First-principles data

With HSE06, we obtain for NiHfGe in F$\bar{4}$3m (remark: doubtful: it includes the strain energy of another functional's geometry) a formation energy from the elements of -0.86 eV atom⁻¹.
Calculations on Sr$_4$SbBr$_5$(010) surface in C2/m (film thickness 9.2 Å) with BEEF-vdW yield a valence band maximum below the vacuum level of 4.03 eV.